Computed values

near-interface H interstitial in GeO$_2$/Ge(111), 5.8 Å from interface 1 in a-GeO$_2$, bonded to 1 O for q = +1 and to 1 O for q = -1 / r2SCAN (remark: one site in one model; shallow levels aren't counted; includes a wider rearrangement of the stack; its depth differs with its charge) / stable charge state throughout the Ge band gap 1 e